First-principles data

At the DFT (r2SCAN) level, Cs6P2Se5S in Cm (remark: doubtful) shows a directionally averaged hole effective mass (harmonic mean) of 2.061 m_0. According to r2SCAN+rVV10, a nanosheet of 2H-tungsten disulphide (N = 3 layers) has a directionally averaged hole effective mass (harmonic mean) of 0.735 m_0. At the DFT (r2SCAN) level, strontium dicarbide (SrC₂) in C2/m, monoclinic (remark: doubtful) shows a directionally averaged hole effective mass (harmonic mean) of 3.426 m_0. According to DFT (r2SCAN), Ba3AsPS8 in P3m1 has a directionally averaged hole effective mass (harmonic mean) of 0.819 m_0 and a median optical transition energy E_med of 6.707 eV. According to DFT (r2SCAN), PbNb2V2O11 in R-3m has a directionally averaged hole effective mass (harmonic mean) of 1.809 m_0 and a median optical transition energy E_med of 5.994 eV. At the EV93 level, LaO₆SbZr in P312, trigonal (remark: doubtful) shows a directionally averaged hole effective mass (harmonic mean) of 2.010 m_0. According to DFT-PBEsol, ordered MgGa₀.₅AlIn₀.₅O₄ in Cm, monoclinic (remark: doubtful) has a directionally averaged hole effective mass (harmonic mean) of 1.948 m_0. According to TPSS, a nanosheet of indium sulphide (In₂S₃) in Cm, monoclinic (1L nanosheet) has a directionally averaged hole effective mass (harmonic mean) of 0.802 m_0. According to r2SCAN+D3(BJ)-ATM, ordered Sc₀.₄In₀.₂Al₀.₄N in Imm2, orthorhombic has a directionally averaged hole effective mass (harmonic mean) of 0.522 m_0. At the DFT (r2SCAN) level, wolframite-type MgWO4 in P2/c (remark: doubtful) shows a directionally averaged hole effective mass (harmonic mean) of 4.007 m_0. According to DFT-PBEsol, Cd₅S₂Se₃TeZn in Pm, monoclinic has a directionally averaged hole effective mass (harmonic mean) of 0.179 m_0, a shear modulus (VRH average) of 17.02 GPa, a VRH-averaged elastic modulus E of 46.21 GPa, a frequency of the highest optical mode at Γ in the computed cell of 285.1 cm-1, a mixing energy relative to ZnCd₅Se₃Te₃ and ZnCd₅Se₃S₃ in the Pm structure of 10.73 meV atom⁻¹ and a Poisson's ratio from the Hill-averaged bulk and shear moduli of 0.358. At the MS2 level, ordered Sn₀.₅Si₀.₅O₂ in P6₃mc, hexagonal (remark: doubtful) shows a directionally averaged hole effective mass (harmonic mean) of 2.893 m_0.